[MS0] GeMg2O4 (I4/mmm, tetragonal): hole mass (harmonic mean over directions) = 1.245 m_e, median energy of the optical transitions = 11.37 eV
[r²SCAN] FeInNa2O4 (P2/m, monoclinic) (remark: doubtful): hole mass (harmonic mean over directions) = 2.244 m_e
[r²SCAN] Sr3CaCd4O8 (Pm) (remark: doubtful): hole mass (harmonic mean over directions) = 1.422 m_e
[PBEsol] Cu2Se3TeZnZr (Cm, monoclinic): hole mass (harmonic mean over directions) = 0.227 m_e
[LAK] BiC3LuN6 (R3, rhombohedral) (remark: doubtful): hole mass (harmonic mean over directions) = 1.963 m_e
[OFR2] Ge3O8Zn2 (C2/m, monoclinic) (remark: doubtful): hole mass (harmonic mean over directions) = 1.611 m_e
[MGGAC] CSe2 (Pa-3, cubic): hole mass (harmonic mean over directions) = 1.232 m_e
[r²SCAN+D3(BJ)] As2O2S (C2, monoclinic), +3% equibiaxial strain in (001): hole mass (harmonic mean over directions) = 1.024 m_e, energy relative to the unstrained cell = 7.772 meV/atom, mean in-plane stress, positive in tension = 2.200 GPa
[r²SCAN] BaSiO3 (P212121), at 6 GPa: hole mass (harmonic mean over directions) = 4.010 m_e
[WC] Au3Bi2KRb2 (R-3m, rhombohedral): hole mass (harmonic mean over directions) = 0.426 m_e
[r²SCAN+rVV10] Hf3O8Sn (R-3m, rhombohedral), under 15 GPa: hole mass (harmonic mean over directions) = 0.881 m_e
[PBEsol] Ta2O5 (Pbam), +2% uniaxial strain along [100] (remark: doubtful): hole mass (harmonic mean over directions) = 5.186 m_e
[HSE06+D3(BJ)] C18H8B2N4O4 (P-1, triclinic), under 1 GPa (remark: doubtful): hole mass (harmonic mean over directions) = 1.062 m_e
[r²SCAN+D3(BJ)] C20Cl14N4 (P-1, triclinic), under 3 GPa: hole mass (harmonic mean over directions) = 3.494 m_e
[rVV10] HfPt2S3Se3 (P3m1) (remark: doubtful: the gap is so narrow that the bands may be inverted): hole mass (harmonic mean over directions) = 0.580 m_e
[PBEsol] Cd2CuGaS4 (I-42m, tetragonal), ε = -1.5% along [001], all other strain components zero: hole mass (harmonic mean over directions) = 0.412 m_e, energy relative to the unstrained cell = 1.686 meV/atom, uniaxial stress, positive in tension = -1.498 GPa